Computed values

formula  symmetry  case  method  remark  result
diamond cubic Si  -  substitutional Mn, charge 0, spin 3/2, about C3v symmetry, nucleus: Si with 4 Si at 2.36 to 2.37 Å, 5.94 Å from the atom with the most spin, mean of 6 alike  PBEsol on HSE06 geometries  may be spin-contaminated  net spin on the atom (in its Voronoi cell) -0.014 electrons
gas-phase reaction InEt3 + HF → InEt2F + C2H6  -  -  PBE0-D3(BJ)  not checked against measurements; the reactants first form a complex; the barrier from the reactants' complex may be much higher  activation enthalpy at 298 K (one step, from separated reactants) -9.8 kJ/mol; activation entropy at 298 K and 1 bar (one step, from separated reactants) -148 J/(mol K)
scission of CH₂CHC* into CHCHC* and H* on the (100) face of the δ phase of Ni₂Si terminated by Ni (axes b < a < c)  -  -  rev-vdW-DF2  this method missed its lab check  activation barrier from the adsorbed reactant 0.91 eV
amorphous Ta2O5 with 4.7 OH per nm²  -  reaction O-H* + Ru(EtCp)2 → O-Ru(EtCp)* + EtCpH (Ru(EtCp)2 = bis(ethylcyclopentadienyl)ruthenium), 1.27 nm² cell  ωB97M-V//r2SCAN+rVV10  r2SCAN+rVV10 missed its lab check on barriers; one patch of a glass that a learned potential made; the slab has a lower form  activation barrier (from the adsorbed state) 1.73 eV; transition-state energy (relative to the separated reactants) 0.24 eV
amorphous In-Ga-O with In:Ga = 1:1  -  Ga atom (bonded to 4 O at 1.82 to 1.90 Å) (the lower in coupling of 2 such), melt-quench model no. 4, without defects  LAK on r2SCAN geometries  such values missed their lab check; a learned potential made the glass  quadrupole coupling C_Q of ⁷¹Ga -17.6 MHz
Ga vacancy (V_Ga) near the heterojunction of pseudomorphic Al₀.₅Ga₀.₅N with GaN(0001)  -  6.0 Å deep in Al₀.₅Ga₀.₅N, from interface 2 (N-polar (000-1) GaN against Al₀.₅Ga₀.₅N), 4-fold N coordinated  DFT-HSE06  one site in one model; the defect moves or rebonds away from this site  net spin moment (charge state +4) 1 μB; shortest distance across the vacancy, N-N (charge state +4) 1.26 Å; largest Hirshfeld spin of one atom, on N (charge state +4) 0.74 μB
InGaZnO₄ in a low-density amorphous state at 5.24 g/cm³  -  In atom (with a share of the trapped electrons; neighbours O at 2.13, 2.22 and 2.32 Å; nearest metal Zn at 2.65 Å; 1.7 Å from the defect) at an O vacancy (charge 0; the missing O was bonded to 1 In and 2 Zn; nearest metals In at 1.7 Å, Zn at 1.7 Å, Zn at 2.9 Å, Ga at 3.1 Å and Ga at 3.3 Å)  DFT-r2SCAN  a learned potential made the glass  gain of s electrons in the atom's sphere (relative to the same atom without the defect) 0.21
Ni_2/θ-TaN(0001) with 1 ML NH occupying the next N sites  -  unreacted adsorbed state  DFT-PBEsol  the same calculation in r2SCAN+rVV10 missed its lab check; rests on an intact structure that is metastable against reacting with the surface; an idealized termination  energy of the heaped or upright form less the flat-lying form -0.01 eV
beta-Si₃N₄  -  Mg replacing Si, charge -2, Cs symmetry, local vibrational mode: the 3rd highest of 3, mostly of atoms other than the defect's Mg  DFT-r2SCAN  may lie within the host's longitudinal optical band  share of the mode's kinetic energy (on an N 1.94 Å from the defect's Mg, the higher in share of 2 such) 0.70; share of the mode's kinetic energy (on a nearby Si, the higher in share of 2 such) 0.09; share of the mode's kinetic energy (on a nearby Si, the lower in share of 2 such) 0.08; share of the mode's kinetic energy (on an N 1.94 Å from the defect's Mg, the lower in share of 2 such) 0.03
3C-SiC  F-43m  Y on C's site  DFT-HSE06  not checked against measurements  transition level above valence band (+3/+2) 1.09 eV; transition level below conduction band (+3/+2) 1.13 eV
one Cu atom filling a single Mo vacancy 0.6 Å beneath the Si-terminated (110) facet of Mo₃Si  -  -  RPBE on rescaled rev-vdW-DF2 geometries  the same calculation in rev-vdW-DF2 missed its lab check on pure metals  substitution energy (Cu taken from solid Cu, Mo returned to solid Mo) 0.82 eV; segregation energy (from the like site 4.1 Å deep, negative if this site is favored) -0.88 eV
AP-stacked bilayer PtSe₂ along the sliding path from AbC AcB to AbC BaC  -  strain: +4% biaxial, stacking order: bottom → top, anions: uppercase  r2SCAN+rVV10  not checked against measurements  energy of a shear domain wall (Frenkel-Kontorova model) 0.992 eV/nm; energy of a tensile domain wall (Frenkel-Kontorova model) 1.543 eV/nm; width of a tensile domain wall (Frenkel-Kontorova model) 4.72 nm
reaction Mo(N(CH3)2)4* → Mo(N(CH3)2)3* + N(CH3)2* on Si-terminated tetragonal MoSi2(112) precovered with 15.7 Si per nm²  -  1.65 nm² of surface per periodic cell  harmonic transition-state theory on optB88-vdW//rev-vdW-DF2  the same calculation in rev-vdW-DF2 missed its lab check on clean surfaces' barriers; the surface itself rearranges; an adsorbed state may be short-lived; the layer rearranges into a lower form than its reference; the barrier may be too high, as the path starts above the reactants' lowest state; the search may have missed a lower arrangement of the layer; the layer is metastable  log10 of the backward rate constant in s⁻¹ (300 °C, per site at unit coverages) -11.2
an isolated pair of neutral Al and Cd atoms  -  lowest electronic state found, classical scattering by the repulsive part of the potential, by centre-of-mass energy  scalar-relativistic CCSD(T)  not checked against measurements  momentum-transfer cross section (at 100 eV) 3.73 Å²; momentum-transfer cross section (at 300 eV) 2.29 Å²; momentum-transfer cross section (at 1000 eV) 1.14 Å²; momentum-transfer cross section (at 3000 eV) 0.543 Å²
non-crystalline SiCN hydrogenated to 39 at.% H (cell formula Si₃₆N₂₂C₂₈H₅₄)  -  reaction Si-C + HF → Si-F + H-C of one molecule with one Si-C bond, one typical site, d(Si–C) = 1.85 Å, ∠Si–C–X = 106°, 110° and 116° to this bond, attacked Si coordination 1 H + 1 N + 2 C, leaving C coordination 1 H + 3 Si  PBE0-D3(BJ) on r2SCAN+rVV10 geometries  barely checked against measurements; the glass is a bond-switching model; probably about 0.2 eV too low, to judge by coupled cluster on molecules  transition-state energy (relative to the free gas and the empty glass) 1.87 eV; activation barrier (from the molecule's lowest state beside the bond) 2.50 eV
6-atom Mo cluster on the W(110) surface  -  lowest-energy isomer identified, without surface reaction  RPBE  the same calculation in r2SCAN+rVV10 missed its lab check  binding energy per atom against isolated adatoms (positive if bound) 0.27 eV; energy to detach one atom as an isolated adatom 0.51 eV; energy per atom relative to the bulk metal 0.33 eV; binding energy per atom against free atoms (positive if bound) 5.32 eV; energy to split into adsorbed clusters of 4 and 2 atoms 0.58 eV; energy to split into adsorbed clusters of 3 and 3 atoms 0.83 eV
rutile TiO₂ supercell (8 formula units) with 1 Y and 1 Sb substituting for Ti atoms  -  most stable configuration found, cell and ions fully relaxed, C2/m symmetry  HSE06 on r2SCAN+rVV10 geometries  not checked against measurements  calculated band gap 3.76 eV
clean (110) facet of Mo  -  reaction EtI → I* + C2H5* (EtI = iodoethane), cell footprint 1.12 nm²  rev-vdW-DF2//r2SCAN+rVV10  r2SCAN+rVV10 missed its lab check on barriers; a lower path may exist  activation barrier (from the adsorbed state) 0.09 eV; transition-state energy (relative to the separated reactants) -1.31 eV
first intermediate in the aqueous oxidation of the Si-Si bond of SiH2(OH)-SiH(SiH3)2 (a cluster model of silicon) by H2O2  -  3 further explicit waters, etchant at 1 mol/L, multistep oxidation; at this point: adduct  ωB97M-V/SMD//B3LYP-D4  -  Si-Si Wiberg bond order (bond to the leaving group) 0.89; intrinsic atomic orbital charge on the central Si 0.93 e; intrinsic atomic orbital charge on the leaving Si -0.06 e
β-Ga₂O₃  -  Ga monovacancy, at the Ga site with 4 O neighbors (average distance 1.84 Å), spin moment 2 μB in the -1 charge state and 1 μB in the -2 charge state, with the -2 charge state in a metastable structure  DD-r2SCAN + one-dimensional multiphonon theory with HSE06 coupling  one charge is never the lowest (negative U); from an extrapolated curve; such values missed their lab check badly, and real capture can be far faster  direct multiphonon capture cross-section at 300 K (electron capture at charge -1) 6.3e-20 cm²
PbZrO3  Pbam  H on O's site, on the 4g site with 2 Zr + 1 Pb neighbours at a mean 2.21 Å  G0W0 from r2SCAN + r2SCAN relaxation energies  the host's gap is unsure; the carriers probably lie mostly on the host's atoms; not converged with the cell's size; not checked against measurements  transition level above valence band (+1/-1) 3.52 eV
gas-phase silyl group transfer between MoCl₄ and SiHCl₃ producing Mo(SiCl₃)Cl₃ and HCl  -  -  transition-state theory with Eckart tunneling on PBE0-D3(BJ)//ωB97X-D3(BJ) (ωB97X-V for some structures)  not checked against measurements  log10 of the rate constant in cm³ molecule⁻¹ s⁻¹ (100 °C, high-pressure limit) -33.1; log10 of the rate constant in cm³ molecule⁻¹ s⁻¹ (200 °C, high-pressure limit) -29.2; log10 of the rate constant in cm³ molecule⁻¹ s⁻¹ (300 °C, high-pressure limit) -26.5; log10 of the rate constant in cm³ molecule⁻¹ s⁻¹ (400 °C, high-pressure limit) -24.7
ZrO2  P42/nmc  Ru on Zr's site  DD-RSH-CAM  -  distance from the Ru atom to its nearest neighbour, O (charge -1) 2.02 Å; displacement of the Ru atom from the lattice site (charge -1) 0.35 Å; distance from the Ru atom to its nearest neighbour, O (charge -2) 2.12 Å; displacement of the Ru atom from the lattice site (charge -2) 0.25 Å; distance from the Ru atom to its nearest neighbour, O (charge -4) 2.02 Å; displacement of the Ru atom from the lattice site (charge -4) 1.27 Å
tetragonal Hf₂Si  I4/mcm, no. 140  -  r2SCAN + defect scattering theory  not checked against measurements  residual resistivity per at.% of excess Hf (dilute limit, with Si vacancy as the compensating defect) 35.0 μΩ cm; residual resistivity per at.% of excess Si (dilute limit, with Si on Hf's site as the compensating defect) 28.6 μΩ cm
m-HfO₂  -  P replacing O, at the O site with 4 Hf neighbors (average distance 2.20 Å), spin moment 0 μB in the +5 charge state and 1 μB in the +4 charge state, with the +5 charge state in a metastable structure  DFT-r2SCAN  it has rearranged away from the named sites; one charge is never the lowest (negative U); an unsure charge correction; one vibration describes it poorly; the host also self-traps holes; such barriers missed their lab check, and real ones can be far lower  classical capture barrier from the configuration-coordinate curves (hole capture at charge +4) 0.10 eV; Marcus capture barrier (hole capture at charge +4) 0.07 eV
α-cristobalite SiO₂ cut along the (101) plane and hydroxylated to 4.9 Q³ Si–OH groups per nm²  -  etch step (*O)Si(OH)3 + H2O(g) → *OH + Si(OH)4(g) (H2O breaking the last Si-O back bond, with a neighbouring group of the surface as the proton's relay; once the site has reacted with 2 H2O), computational cell spanning 1.63 nm² in the surface plane  transition-state theory on RPBE//r2SCAN+rVV10  r2SCAN+rVV10 missed its lab check on barriers  log10 of the rate of crossing the barrier in s⁻¹ (from the gas at 1 Torr, per free site, 25 °C) -23.2; log10 of the rate of crossing the barrier in s⁻¹ (from the gas at 1 Torr, per free site, 250 °C) -13.0; log10 of the rate of crossing the barrier in s⁻¹ (from the gas at 1 Torr, per free site, 600 °C) -7.4; log10 of the rate constant of crossing the barrier in s⁻¹ (from the adsorbed state, 25 °C) -16.9; log10 of the rate constant of crossing the barrier in s⁻¹ (from the adsorbed state, 250 °C) -4.6; log10 of the rate constant of crossing the barrier in s⁻¹ (from the adsorbed state, 600 °C) 1.9
aqueous Sc(OH)₂(H₂O)-OSc(OH)₂(H₂O) + HCl reaction (Sc–O cleavage, Sc₂O₃ cluster model)  -  with 3 extra waters treated explicitly, 1 mol L⁻¹ preassembled etchant, metal first coordinates the incoming group  ωB97M-V/SMD//B3LYP-D4  this method missed its lab check; includes the metal's uptake of water; the metal may hold too few waters; forms with a further bridge, which can be much lower, were left out  electronic energy of the reactant complex relative to the separated reactants -191.5 kJ/mol; electronic energy of the first transition state relative to the separated reactants (Sc-Cl forms) -163.6 kJ/mol; electronic energy of the intermediate relative to the separated reactants (with the bond whole and a new group other than water on the metal) -199.6 kJ/mol; electronic energy of the second transition state relative to the separated reactants (Sc-O breaks) -131.7 kJ/mol; electronic energy of the product complex relative to the separated reactants -160.1 kJ/mol
polar o-Hf₀.₅Zr₀.₅O₂ with 6.25% of the cations replaced by Gd and 1.56% of the O sites left vacant as compensation  -  (111) film, -2% biaxial strain, Hf₁₅Zr₁₅Gd₂O₆₃ SQS cell, homogeneous polarization switching with polar and spacer layers interchanged  DFT-r2SCAN  the same calculation in r2SCAN+rVV10 missed its lab check; real films switch at far lower fields  intrinsic coercive field from the path's steepest slope (forward) 4.8 MV/cm; intrinsic coercive field from the path's steepest slope (backward) 6.3 MV/cm
hexagonal La₂O₃  -  interstitial Zn, atoms exchanged with reservoirs of the pure elements  rev-vdW-DF2 with HSE06 band edges  a lower state may be missing; not checked against measurements  formation energy with Fermi level in mid gap 2.60 eV; most stable charge with Fermi level in mid gap 2 e
cubic Al  Fm-3m, no. 225  constant hydrostatic P = 8 GPa, tension ∥ [100], other σij relaxed, σ and ε referenced to the state under P alone  RPBE  past the first instability in r2SCAN  true tensile stress (at 47.5% tensile strain) 19.3 GPa; true tensile stress (at 50% tensile strain) 19.1 GPa
polar o-Hf₀.₅Zr₀.₅O₂ with 18.8% of the cations replaced by Cr and 4.69% of the O sites left vacant as compensation  -  zero external stress, random alloy modelled by one Hf₁₃Zr₁₃Cr₆O₆₁ SQS  DFT-HSE06  not checked against measurements; uncertain, as one strain is very soft  Hill bulk modulus 142 GPa; Hill shear modulus 74 GPa
the gas-phase abstraction Ir(MeCp)(cod) + OH → Ir(cyclo[C(CH2)CHCHCHCH])(cod) + H2O  -  cod: 1,5-cyclooctadiene  r2SCAN-D4//ωB97X-D3(BJ)  the same calculation in ωB97M-V missed its lab check on transition metals' reaction enthalpies  reaction enthalpy at 298 K -119.2 kJ/mol